Computed values

We ran r2SCAN on Ni₂Co₃Fe (space group Cmmm) and found that its unit cell dimension a is 3.441 Å, its length of lattice vector b is 10.53 Å, its c lattice constant is 3.602 Å, its ρ is 8.907 g/cm3 and its mean nearest-neighbor separation is 2.435 Å.

We ran r2SCAN on Hf₂CaSrO₆ (space group I4̄2m) and found that its unit cell dimension a is 5.663 Å, its c lattice constant is 8.229 Å, its ρ is 7.308 g/cm3 and its mean nearest-neighbor separation is 2.159 Å.

When MoHf₂ (space group C2/m) is calculated with PBEsol, the unit cell dimension a is 10.08 Å, the length of lattice vector b is 4.687 Å, the c lattice constant is 5.843 Å, the ρ is 13.17 g/cm3, the mean nearest-neighbor separation is 2.751 Å and the conventional unit cell angle β is 124.2 deg.

We ran r2SCAN on V₂Mo₂C₃ (space group R3m) and found that its unit cell dimension a is 2.967 Å, its c lattice constant is 28.91 Å, its ρ is 7.452 g/cm3, its mean nearest-neighbor separation is 2.079 Å, its shortest bond length from V to its first coordination sphere is 2.011 Å and its longest V bond length in the first coordination shell is 2.107 Å.

When SnAuNi₂ (space group Ama2) (at 4 GPa) is calculated with r2SCAN, the unit cell dimension a is 4.421 Å, the length of lattice vector b is 9.700 Å, the c lattice constant is 5.352 Å, the ρ is 12.53 g/cm3, the mean nearest-neighbor separation is 2.574 Å and the mean distance d_avg of the 12 nearest atoms from the Au site is 2.743 Å.

We ran HSE06 on SrGeF6 (space group Fm-3m) and found that its unit cell dimension a is 8.426 Å, its ρ is 3.044 g/cm3 and its mean nearest-neighbor separation is 1.875 Å.

When Sc3GaAl4N8 (space group Cm) (-1% biaxial strain in the (010) plane) is calculated with HSE06, the unit cell dimension a is 20.83 Å, the length of lattice vector b is 3.292 Å, the c lattice constant is 5.696 Å, the ρ is 3.752 g/cm3, the mean nearest-neighbor separation is 1.922 Å and the shortest bond length from Ga to its first coordination sphere is 1.903 Å.

When Cd4SnSe5 (space group I4/mmm) (-0.75% uniaxial strain along [110]) is calculated with r2SCAN, the unit cell dimension a is 4.064 Å, the c lattice constant is 28.73 Å, the ρ is 6.741 g/cm3, the mean nearest-neighbor separation is 2.832 Å, the shortest bond length from Cd to its first coordination sphere is 2.816 Å and the longest Cd bond length in the first coordination shell is 2.947 Å.

As measured, MgYNi4 (F-43m) has a = 7.023 Å (C15b, 298 K, phase in as-cast multiphase alloy, some Cu on Ni sites, XRD Rietveld refinement). We ran r2SCAN on MgYNi4 (space group F-43m) and found that its unit cell dimension a is 6.941 Å, its ρ is 6.912 g/cm3, its mean nearest-neighbor separation is 2.577 Å, its shortest bond length from Mg to its first coordination sphere is 2.875 Å and its longest Mg bond length in the first coordination shell is 3.005 Å.

We ran r2SCAN on Ni₃Co₂Si₁₀ (space group Immm) and found that its unit cell dimension a is 3.775 Å, its length of lattice vector b is 5.332 Å, its c lattice constant is 18.89 Å, its ρ is 5.022 g/cm3, its mean nearest-neighbor separation is 2.286 Å and its shortest bond length from Si to its first coordination sphere is 2.266 Å.

We ran HSE06 on Lu₂Sr₂O₅ (space group P4/mmm) and found that its unit cell dimension a is 4.245 Å, its c lattice constant is 8.053 Å, its ρ is 6.924 g/cm3 and its mean nearest-neighbor separation is 2.272 Å.

We ran r2SCAN on CrV₆Ge (space group R3̄) and found that its unit cell dimension a is 6.656 Å, its c lattice constant is 8.155 Å, its ρ is 6.851 g/cm3 and its mean nearest-neighbor separation is 2.367 Å.

When TiAlO3 (space group Pnma) (+3% biaxial strain in the (001) plane) is calculated with r2SCAN, the unit cell dimension a is 5.350 Å, the length of lattice vector b is 7.314 Å, the c lattice constant is 4.769 Å, the ρ is 4.373 g/cm3, the mean nearest-neighbor separation is 1.921 Å and the shortest bond length from Ti to its first coordination sphere is 2.029 Å.

We ran PBEsol on CrNb₂Ta₃C₆ (space group P3m1) (-1.5% uniaxial strain along [1-100]) and found that its unit cell dimension a is 3.094 Å, its c lattice constant is 15.07 Å, its ρ is 11.23 g/cm3, its mean nearest-neighbor separation is 2.168 Å, its shortest bond length from C to its first coordination sphere is 2.085 Å and its longest C bond length in the first coordination shell is 2.233 Å.

We ran PBEsol on AlFe₇ (space group I4/mmm) (+1.2% biaxial strain in the (001) plane) and found that its unit cell dimension a is 4.003 Å, its c lattice constant is 11.16 Å, its ρ is 7.757 g/cm3, its mean nearest-neighbor separation is 2.418 Å, its shortest bond length from Fe to its first coordination sphere is 2.400 Å and its longest Fe bond length in the first coordination shell is 2.904 Å.

When SnPbSeTe (space group P4/nmm) is calculated with rev-vdW-DF2, the unit cell dimension a is 4.426 Å, the c lattice constant is 12.56 Å, the ρ is 7.185 g/cm3, the mean nearest-neighbor separation is 3.041 Å, the shortest bond length from Pb to its first coordination sphere is 3.129 Å and the longest Pb bond length in the first coordination shell is 3.210 Å.